Simulation summary

Task: estimate the r²SCAN result for Gd3Cu3Sb4 in I-43d.
Answer: ratio of bulk modulus to shear modulus 1.50, longitudinal acoustic velocity 4.21 km s⁻¹, transverse sound velocity 2.50 km s⁻¹, Debye sound velocity vD 2.77 km s⁻¹, TD 293 K and minimal lattice thermal conductivity (k_min) 0.65 W/m-K